DFT-PBEsol predicts that SrTl2MoWO8 in R3m has a mean electron mass of 1.76 m_e.

DFT-r2SCAN predicts that monoclinic SnSrBaS4 in P2_1/m has an energy of formation of -1.66 eV/atom.

DFT-PBEsol gives monoclinic Sn2MnIn2S6 in C2/m a density of states within about 0.4 eV of the Fermi level of 0.264 states/eV per atom, a spin polarisation near the Fermi level of 1.04 % and a largest spin moment on one atom of 4.090 μB.

SevenNet-l3i5 (machine-learned potential) gives monoclinic In4Au3ZnMg2Sr2 in Cm an energy of formation of -0.47 eV/atom.

DFT-r2SCAN predicts that trigonal VBaAsO6 in P312 has a mean electron mass of 1.10 m_e.

PET-OMat-S (machine-learned potential) gives orthorhombic Ni3VSe4 in Ima2 a bulk modulus of 39 GPa.

DD-RSH-CAM predicts that C4Cl3CoO4Ge in R3 has a calculated smallest direct gap of 7.309 eV.

rev-vdW-DF2 gives HP1-silicon disulfide in P2_1/c a mean electron mass of 0.56 m_e.

DFT-r2SCAN predicts that Rb4O8ICl3 in Imm2 (-2% uniaxial strain along [010]) has a hole mass (harmonic mean over directions) of 1.717 m_e, an energy relative to the unstrained cell of 0.838 meV/atom and a uniaxial stress, positive in tension of -0.539 GPa.

AM05+SOC predicts that tetragonal GaMnNb in I4mm has a density of states within about 0.2 eV of the Fermi level of 1.156 states/eV per atom, a largest spin moment on one atom of 0.072 μB and a largest orbital moment on one atom, in size of 0.003 μB.

DFT-PBEsol predicts that tetragonal MnRb3Cl5 in I4/mcm has a calculated band gap of 2.65 eV.

DFT-HSE06 predicts that monoclinic ordered Rb0.5Na0.5PbSb0.25As0.75 in Cm (biaxially strained by +2% in the (001) plane) has a volume of 34.4 Å³/atom.

DFT-HSE06 predicts that MnRu4Si3 in I4/mmm has a density of states within about 0.4 eV of the Fermi level of 0.240 states/eV per atom and a largest spin moment on one atom of 3.909 μB.

DFT (LDA) predicts that tetragonal Ru3V2 in I4/mmm has a density of states within about 0.2 eV of the Fermi level of 0.860 states/eV per atom.

DFT-HSE06 predicts that orthorhombic ordered MgS0.25Se0.5Te0.25 in C222 (+0.8% strain applied along the [001] axis) has a calculated band gap of 3.20 eV.

PET-OMat-S (machine-learned potential) gives trigonal CrMo2W2N5 in P3m1 (P3m1 configuration, 4% heteroatomic pairs) a volume of 9.9 Å³/atom.